First-principles data

According to PET-OMat-S (machine-learned potential), ordered Zr0.75Ti0.25Re2 (space group P3m1) has a Hill shear modulus of 62.22 GPa, a VRH Young's modulus of 172.3 GPa, a max. Γ phonon freq. (computed cell) of 249.7 cm⁻¹, an enthalpy of mixing ΔH_mix from the P63/mmc end members ZrRe2 and TiRe2 of 3.503 meV/atom, a Voigt-Reuss-Hill Poisson ratio ν_VRH of 0.385 and an aggregate compressional wave velocity VP of 4.785 km/s. According to CHGNet 0.3.0 (machine-learned potential), Al3BP4 (space group P-43m) has an average volume per atom of 18.6 Å³/atom. According to PET-OMat-S (machine-learned potential), a neutral C interstitial in Pt (space group R-3m) (under +2.4% of biaxial strain in the (111) plane, 27-atom cell, from the pure elements) has an E_form of 1.44 eV. According to PET-MAD-S 1.6 (machine-learned potential), the (11-20) surface of WMoN2 (space group P3m1) (4.4 Å film) has a specific surface energy of 1.43 J/m2. According to GLLB-SC, Pb1 Se1 Sn1 Te1 (space group R3m) has a calculated smallest valence-to-conduction band gap at the same k-point of 0.672 eV. At the DFT (PBEsol) level, ordered ZnTe0.75Se0.25 (space group P-43m) shows an aggregate compressional wave velocity VP of 3.899 km/s, a transverse acoustic velocity vT in polycrystalline form of 2.086 km/s and a ΘD (elastic) of 232.6 K. At the HSE06@PBE level, a (110) slab of ordered chalcopyrite ZnSnP2 (slab thickness = 6.0 Å) shows a calculated E_gap of 0.68 eV. Experimentally, bulk ZnSnP2 (I-42d) has a band gap of 1.45 eV (298 K). At the DFT (PBE) level, ordered In0.75Al0.25P (space group I-42m) shows an average volume per atom of 25.2 Å³/atom. According to DFT (PBEsol), a substitutional Fe impurity at the vanadium site in VCr2O6 (vanadium chromium oxide) (space group P4_2/mnm) (site fraction 1/4) has a lattice constant a of 4.434 Å, a lattice parameter c of 8.562 Å, an average nearest-neighbor distance at the 6-coordinate dopant site of 1.897 Å and a volumetric strain based on volume per atom of -1.037 %. According to DFT (PBEsol), TiTaSi4 (titanium tantalum silicide) (space group P2/c) has an electronic DOS in a window of about ±0.4 eV centered on the Fermi energy of 0.286 states/eV per atom. At the DFT (PBE) level, C1 N1 Ti1 V1 (space group R3m) shows an electronic DOS in a window of about ±0.4 eV centered on the Fermi energy of 0.429 states/eV per atom. At the PBE+D3(BJ) level, CaCdI4 (calcium cadmium iodide) (space group P2/m) (remark: doubtful) shows a harmonic mean of the directional hole effective masses of 0.831 mₑ.